HSE06 run on MgHg3Te4 (#215) (remark: doubtful: it includes the strain energy of another functional's geometry) finished: energy of mixing from HgTe and MgTe in the F-43m structure = 8.716 meV/atom